Relaxed structures from a DFT study of B on C's site next to Cl on C's site in SiC (P63mc)

They can include metastable forms and reference structures, such as a clean host or a free molecule. Learned potentials proposed many of the starting structures, and made any amorphous part.

A periodic cell (BC198ClSi200), relaxed in r2SCAN:
400
Lattice="15.3893 0 0 -7.6947 13.3275 0 0 0 20.1545" pbc="T T T"
Si 6.156 0 -0.001
Si 9.234 0 -0.001
Si 7.695 2.666 -0.001
Si 6.156 5.332 -0.001
Si 9.233 5.332 -0.001
Si -4.618 7.997 -0.001
Si 4.617 7.997 -0.001
Si 7.694 7.997 0
Si -3.079 10.661 -0.001
Si 0 10.662 -0.001
Si 3.079 10.662 -0.001
Si 6.156 10.661 -0.001
Si 9.233 10.661 -0.001
C 6.156 0 1.887
C 9.234 0 1.886
C -1.54 2.665 1.878
C 1.543 2.666 1.876
C 4.62 2.666 1.883
C 7.695 2.666 1.887
C 10.769 2.667 1.879
C 0.003 5.335 1.875
C 3.081 5.333 1.883
C 6.157 5.332 1.888
C 9.233 5.332 1.887
C 12.307 5.334 1.877
C -4.618 7.997 1.887
C -1.541 7.998 1.883
C 1.541 7.999 1.883
C 4.618 7.997 1.888
C 7.695 7.996 1.889
C -6.156 10.661 1.888
C -3.079 10.662 1.887
C 0 10.663 1.887
C 3.079 10.662 1.887
C 6.156 10.661 1.889
C -4.616 13.325 1.884
C 4.617 13.323 1.88
C 7.695 13.321 1.878
Si 0.004 1.771 2.497
Si 3.083 1.774 2.503
Si 6.158 1.777 2.515
Si 9.234 1.777 2.516
Si 12.304 1.773 2.503
Si -1.542 4.45 2.497
Si 1.54 4.444 2.501
Si 4.619 4.443 2.513
Si 7.695 4.443 2.518
Si 10.772 4.442 2.514
Si -3.079 7.109 2.515
Si 0 7.114 2.505
Si 3.078 7.11 2.515
Si 6.156 7.109 2.519
Si 9.234 7.108 2.519
Si -4.617 9.773 2.518
Si -1.539 9.774 2.516
Si 1.54 9.775 2.516
Si 4.617 9.774 2.519
Si 7.694 9.773 2.52
Si -6.156 12.437 2.515
Si -3.077 12.438 2.516
Si 0.001 12.44 2.516
Si 3.078 12.438 2.517
Si 6.155 12.439 2.516
C 0.014 1.766 4.378
C 3.093 1.77 4.399
C 6.158 1.776 4.41
C 9.231 1.777 4.411
C 12.295 1.767 4.383
C 1.542 4.443 4.399
C 4.62 4.441 4.409
C 7.695 4.443 4.414
C 10.771 4.441 4.41
C -1.54 4.459 4.377
C -3.079 7.111 4.41
C 0.002 7.124 4.398
C 3.078 7.109 4.412
C 6.155 7.108 4.416
C 9.234 7.108 4.415
C -4.616 9.773 4.413
C -1.539 9.776 4.41
C 1.539 9.776 4.409
C 4.616 9.773 4.415
C 7.695 9.773 4.415
C -6.154 12.436 4.412
C -3.075 12.437 4.412
C 0 12.441 4.409
C 3.076 12.437 4.412
C 6.156 12.439 4.414
Si 6.158 -0.001 5.034
Si 9.234 0 5.035
Si 12.308 0 5.037
Si 1.555 2.652 4.983
Si 4.625 2.665 5.03
Si 7.696 2.665 5.034
Si 10.771 2.663 5.036
Si 13.842 2.662 4.984
Si -3.08 5.332 5.03
Si 3.083 5.332 5.027
Si 6.158 5.331 5.036
Si 9.235 5.331 5.037
Si -0.003 5.353 4.988
Si -4.616 7.998 5.039
Si -1.542 8.001 5.034
Si 1.541 8.004 5.035
Si 4.617 7.997 5.04
Si 7.695 7.996 5.039
Si -6.154 10.659 5.037
Si -3.077 10.66 5.036
Si 0 10.666 5.031
Si 3.076 10.662 5.037
Si 6.155 10.662 5.039
Si -7.693 13.326 5.033
Si -4.613 13.321 5.03
C 6.156 -0.001 6.924
C 9.23 -0.001 6.926
B 13.823 2.648 6.919
C 1.584 2.66 6.899
C 4.626 2.663 6.923
C 7.685 2.664 6.924
C 10.738 2.665 6.928
C 3.086 5.33 6.919
C 6.156 5.33 6.927
C 9.229 5.332 6.928
C 0.021 5.371 6.898
C 12.289 5.356 6.921
C -4.619 8.004 6.929
C -1.537 7.998 6.922
C 1.54 8.004 6.922
C 4.614 7.996 6.929
C 7.694 7.995 6.929
C -6.151 10.653 6.927
C -3.075 10.661 6.925
C -0.001 10.668 6.915
C 3.07 10.653 6.925
C 6.154 10.656 6.929
C -4.613 13.325 6.924
C 4.6 13.296 6.929
C 7.709 13.296 6.932
Si 0.016 3.566 7.201
Si 1.539 0.875 7.539
Si 3.101 3.557 7.538
Si -1.554 6.22 7.549
Si 1.557 6.235 7.549
Si 13.846 0.844 7.551
Si 4.623 0.885 7.553
Si 7.694 0.888 7.556
Si 10.77 0.887 7.554
Si 6.16 3.554 7.554
Si 9.219 3.553 7.553
Si 12.273 3.574 7.551
Si 4.621 6.222 7.558
Si 7.694 6.22 7.557
Si 10.765 6.231 7.557
Si -3.076 8.885 7.567
Si 0 8.897 7.554
Si 3.073 8.886 7.569
Si 6.154 8.881 7.559
Si 9.235 8.882 7.559
Si -4.614 11.542 7.554
Si -1.537 11.55 7.556
Si 1.537 11.55 7.556
Si 4.605 11.535 7.555
Si 7.701 11.533 7.556
C -1.595 6.228 9.428
C 1.594 6.234 9.427
C -0.001 8.926 9.435
C 13.834 0.831 9.474
C 1.548 0.854 9.451
C 4.622 0.884 9.454
C 7.693 0.89 9.454
C 10.767 0.885 9.458
Cl 0.021 3.575 9.502
C 3.106 3.551 9.45
C 6.163 3.557 9.452
C 9.217 3.557 9.454
C 12.263 3.56 9.475
C 4.619 6.216 9.454
C 7.692 6.219 9.454
C 10.766 6.22 9.456
C -3.076 8.893 9.46
C 3.073 8.892 9.462
C 6.154 8.879 9.455
C 9.233 8.881 9.455
C -4.614 11.537 9.451
C 4.61 11.531 9.454
C 7.695 11.541 9.456
C -1.542 11.556 9.453
C 1.54 11.556 9.454
Si 4.656 2.656 10.085
Si 7.693 2.664 10.08
Si 10.727 2.658 10.091
Si 3.083 5.343 10.085
Si 6.157 5.336 10.08
Si 9.23 5.336 10.079
Si 12.299 5.342 10.092
Si -4.61 8 10.08
Si -1.506 8.008 10.109
Si 1.504 8.01 10.111
Si 4.607 8 10.079
Si 7.694 7.994 10.078
Si -3.073 10.655 10.079
Si -0.001 10.675 10.076
Si 3.071 10.654 10.081
Si 6.151 10.651 10.078
Si 9.235 10.651 10.08
Si -4.588 13.289 10.083
Si -1.533 13.322 10.08
Si 1.533 13.323 10.08
Si 4.584 13.283 10.09
Si 7.69 13.3 10.097
Si 1.83 2.49 10.2
Si 13.552 2.486 10.183
Si -0.001 6.015 10.333
C 6.156 0.001 11.97
C 9.229 0 11.971
C 1.558 2.649 11.996
C 13.831 2.65 11.986
C 4.625 2.664 11.973
C 7.692 2.665 11.97
C 10.757 2.662 11.979
C -3.078 5.336 11.976
C -0.001 5.302 12.033
C 3.075 5.332 11.97
C 6.155 5.33 11.968
C 9.231 5.33 11.968
C -1.575 8.027 11.997
C 1.573 8.027 11.998
C 4.621 7.995 11.968
C 7.694 7.995 11.967
C 10.766 7.996 11.969
C -6.155 10.659 11.969
C -3.081 10.669 11.969
C -0.001 10.664 11.971
C 3.078 10.669 11.971
C 6.154 10.659 11.968
C -4.611 13.32 11.971
C 4.606 13.317 11.978
C 7.697 13.319 11.976
Si -0.003 1.762 12.606
Si 3.11 1.756 12.628
Si 6.162 1.774 12.605
Si 9.223 1.773 12.608
Si 12.277 1.757 12.625
Si -1.544 4.445 12.609
Si 1.54 4.446 12.612
Si 4.619 4.445 12.601
Si 7.694 4.443 12.6
Si 10.768 4.445 12.603
Si -3.084 7.123 12.61
Si -0.001 7.144 12.554
Si 3.082 7.122 12.608
Si 6.156 7.109 12.596
Si 9.232 7.109 12.597
Si -4.613 9.771 12.599
Si -1.549 9.783 12.611
Si 1.546 9.783 12.612
Si 4.611 9.771 12.598
Si 7.694 9.77 12.598
Si -6.151 12.428 12.605
Si -3.072 12.434 12.603
Si -0.001 12.436 12.601
Si 3.068 12.433 12.606
Si 6.149 12.429 12.604
C -0.001 1.778 14.492
C 3.082 1.772 14.507
C 6.156 1.776 14.497
C 9.23 1.776 14.5
C 12.306 1.773 14.505
C -1.545 4.44 14.498
C 1.543 4.44 14.499
C 4.617 4.441 14.495
C 7.693 4.442 14.494
C 10.77 4.442 14.497
C -3.08 7.108 14.502
C -0.001 7.121 14.488
C 3.079 7.106 14.5
C 6.155 7.108 14.493
C 9.232 7.108 14.493
C -4.616 9.773 14.495
C -1.539 9.782 14.504
C 1.537 9.782 14.504
C 4.614 9.773 14.495
C 7.694 9.773 14.493
C -6.155 12.438 14.497
C -3.078 12.439 14.497
C -0.002 12.442 14.497
C 3.074 12.439 14.5
C 6.154 12.438 14.496
Si 6.156 -0.001 15.12
Si 9.23 -0.001 15.122
Si -1.542 2.668 15.12
Si 1.54 2.668 15.121
Si 4.622 2.667 15.123
Si 7.693 2.667 15.12
Si 10.766 2.667 15.123
Si -0.001 5.345 15.106
Si 3.08 5.333 15.121
Si 6.156 5.332 15.117
Si 9.232 5.333 15.117
Si 12.308 5.333 15.121
Si -4.617 7.996 15.119
Si -1.535 7.999 15.115
Si 1.532 7.999 15.114
Si 4.615 7.996 15.118
Si 7.694 7.995 15.116
Si -3.077 10.662 15.121
Si -0.001 10.666 15.124
Si 3.075 10.661 15.122
Si 6.154 10.658 15.117
Si 9.234 10.658 15.118
Si -4.614 13.321 15.125
Si 4.613 13.322 15.124
Si 7.694 13.324 15.118
C 0 0 17.004
C 6.155 0 17.008
C 9.232 0 17.009
C -1.54 2.664 17.005
C 1.539 2.664 17.005
C 4.618 2.666 17.008
C 7.694 2.666 17.007
C 10.771 2.666 17.008
C 0 5.333 17
C 3.079 5.331 17.007
C 6.155 5.332 17.005
C 9.232 5.332 17.005
C 12.31 5.331 17.007
C -4.619 7.998 17.007
C -1.541 7.999 17.007
C 1.54 7.999 17.006
C 4.617 7.997 17.007
C 7.694 7.997 17.005
C -6.156 10.661 17.005
C -3.08 10.663 17.009
C -0.001 10.664 17.011
C 3.078 10.662 17.009
C 6.155 10.661 17.005
C -4.617 13.326 17.009
C 4.616 13.326 17.008
Si 1.538 0.888 17.635
Si 4.617 0.888 17.637
Si 7.694 0.889 17.638
Si 10.771 0.888 17.637
Si 13.85 0.888 17.635
Si -0.001 3.557 17.631
Si 3.078 3.555 17.635
Si 6.156 3.556 17.637
Si 9.232 3.556 17.636
Si 12.31 3.555 17.635
Si -1.539 6.222 17.632
Si 1.538 6.222 17.632
Si 4.617 6.221 17.636
Si 7.694 6.22 17.636
Si 10.771 6.221 17.635
Si -3.079 8.885 17.636
Si 0 8.885 17.636
Si 3.078 8.885 17.636
Si 6.155 8.884 17.636
Si 9.233 8.884 17.636
Si -4.618 11.548 17.638
Si 4.617 11.548 17.637
Si 7.694 11.548 17.634
Si -1.54 11.55 17.639
Si 1.539 11.55 17.639
C 1.539 0.887 19.528
C 4.617 0.888 19.53
C 7.694 0.889 19.532
C 10.772 0.888 19.53
C 13.85 0.887 19.527
C 0 3.555 19.524
C 3.079 3.555 19.527
C 6.156 3.555 19.53
C 9.232 3.556 19.529
C 12.311 3.554 19.527
C -1.54 6.22 19.526
C 1.54 6.221 19.526
C 4.618 6.221 19.53
C 7.694 6.22 19.531
C 10.77 6.221 19.528
C -3.08 8.886 19.531
C 0 8.886 19.53
C 3.079 8.886 19.531
C 6.156 8.885 19.531
C 9.232 8.885 19.531
C -4.618 11.549 19.531
C 4.618 11.549 19.53
C 7.694 11.548 19.528
C -1.54 11.551 19.532
C 1.54 11.551 19.533
Si -1.539 2.665 20.147
Si 1.54 2.666 20.145
Si 4.618 2.666 20.15
Si 10.771 2.667 20.149
Si 0.001 5.333 20.144
Si 3.079 5.333 20.148
Si 12.309 5.333 20.147
Si -1.54 7.997 20.15
Si 1.54 7.998 20.149
Si 4.617 13.325 20.15
Si 7.694 13.324 20.148
Si -4.617 13.326 20.15
